Computed values

Within DFT (r2SCAN), an atomically thin sheet of WMoS4 (tungsten molybdenum sulfide) is found to have an ionization energy of 6.01 eV. Within DFT-PBEsol, rhombohedral NiTiCl6 (nickel titanium chloride) [#146] (remark: doubtful) is found to have a mean electron mass of 4.67 m_e.